Simulation summary

Task: estimate the r2SCAN+rVV10 with HSE06 band edges result for P21/c Ca3WO6(10-1) on F-43m InSb(110).
Answer: valence offset (film less substrate) -3.61 eV and conduction offset (film less substrate) 0.916 eV

Q: What does r2SCAN+rVV10 with HSE06 band edges give for the orthorhombic VB(010)/cubic AlP(110) interface (remark: this method failed a lab check: a barrier's change between two metals on one substrate)?
A: The electron barrier is 0.849 eV and the hole barrier is 1.42 eV.

Task: estimate the r2SCAN+rVV10 result for the tetragonal Sn(101)/tetragonal TaAs(101) interface.
Answer: work of separation 1.87 J/m², shortest distance across 2.69 Å and contact potential -0.509 eV

Task: estimate the r2SCAN+rVV10 result for the rhombohedral AlF₃(011̄2)/cubic Lu₂Ti₂O₇(100) interface.
Answer: work of separation 1.49 J/m², shortest distance across 1.76 Å and interface dipole 1.57 eV

Q: What does r2SCAN give for Mn in contact with amorphous HfO₂ (remark: a learned potential made the glass)?
A: The work function of the parted electrode is 4.33 eV and the unrelaxed work of separation is 3.12 J/m².

Task: estimate the r2SCAN+rVV10 with HSE06 band edges result for a film of RuAl(110) on fluorite-structured CaF₂(111).
Answer: electron barrier 3.71 eV

Task: estimate the r2SCAN+rVV10 result for the cubic ScPt₃(100)/fcc Cu(111) interface, lattice match 2.
Answer: work of separation 3.61 J/m², shortest distance across 2.42 Å and contact potential 0.360 eV

Q: What does r2SCAN with HSE06 band edges give for In₂AsP(001) with a TiGe₂ overlayer (remark: this method failed a lab check: a barrier's change between two contacts on one III–V crystal; this method failed a lab check: a barrier's change between two nitrides or other such compounds on Si or Ge)?
A: The electron barrier is 0.00374 eV and the hole barrier is 0.747 eV.

Q: What does r2SCAN+rVV10 give for 1L-PdS₂ on a NbSe₂ electrode?
A: The unrelaxed work of separation is 0.292 J/m², the spacing is 3.14 Å, the work function of the contact is 5.78 eV and the change of vacuum level on adding the sheet is -0.272 eV.

Q: What does r2SCAN+rVV10 give for the monoclinic NbSb₂(201̄)/trigonal SrMg₂N₂(101̄1) interface, lattice match 2?
A: The shortest distance across is 2.25 Å and the interface dipole is 2.25 eV.

Q: What does r2SCAN+rVV10 with HSE06 band edges give for the fcc Pt(111)/tetragonal NbO₂(101) interface (remark: this method failed a lab check: a barrier's change between two metals on one substrate)?
A: The electron barrier is 0.352 eV and the hole barrier is 1.17 eV.

Q: What does r2SCAN+rVV10 with HSE06 band edges give for TiAl(101) on ZrO2(−111) (baddeleyite structure)?
A: The electron barrier is 1.20 eV.